{"compound": "3C-silicon carbide", "lab value": "smallest direct gap = 6.0 eV (3C, 298 K)", "method": "r2SCAN meta-GGA", "calculated smallest direct gap [eV]": 5.05}
{"compound": "NiIrO₄(110) surface", "space_group": "I4₁md, no. 109", "system": "top layer 2 O, then NiIr", "method": "r2SCAN meta-GGA", "E_surf [J/m²]": 1.71}